Computed values

* In2S3 monolayer (α-In2Se3 prototype), at +2% biaxial strain, uniform polarization reversal at fixed lattice, starting with the fourfold metal below and sixfold above, s is the path length over all atoms: r2SCAN+rVV10 (remark: not checked against measurements) energy relative to the start at s = 2.17 Å 30.8 meV per 5-atom cell, energy relative to the start at s = 2.47 Å 31.7 meV per 5-atom cell